Calculated properties

tetragonal Li<sub>2</sub>BeZnSb<sub>2</sub> [#115] by r²SCAN+rVV10 -> ρ 4.98 g/cm^3, energy relative to competing phases 9 meV per atom, energy of cohesion 2.78 eV atom⁻¹
tetragonal NaAuBr<sub>4</sub> [#140] by r²SCAN+rVV10 -> net magnetic moment μ 0.0 μ_B/atom
Sc2Hf5Ir3 [P4/mbm] by DFT-r2SCAN -> cell volume per atom 21 Å3/atom
delafossite copper scandium oxide [#166], temperature: 300 by DFT-r2SCAN -> smallest principal value of the lattice thermal conductivity tensor at 300 K calculated with the r²SCAN functional 19.50 W/m-K, Tr(κ<sub>L</sub>)/3 of the isotopically pure material at 300 K (BTE, r2SCAN functional) 23.38 W/m-K, mean phonon Γ/ω at 300 K (r2SCAN BTE) 1.7 %, relative coherence contribution to the lattice thermal conductivity at 300 K (BTE, r2SCAN) 1 %, r2SCAN BTE 4ph share of heat-carrying phonon scattering at T = 300 K 18 %, thermal-conductivity-weighted median phonon mean free path at 300 K from r2SCAN BTE calculations 87.5 nm
BiSbSe2S [P3m1] by r²SCAN+rVV10 -> low-frequency dielectric constant 105
perovskite-type rubidium niobate [#38] by DFT-HSE06 -> computed band gap E<sub>g</sub> 3.6 eV
(H3O)LiSeO4 [P1] by DFT-r2SCAN -> maximum shear-mode piezoelectric charge coefficient 20.9 pC/N, maximum thickness-shear electromechanical coupling coefficient k² 9.1 %
NbO2(ClO2) [C2] by DFT-r2SCAN -> ε<sub>inf</sub> 4.21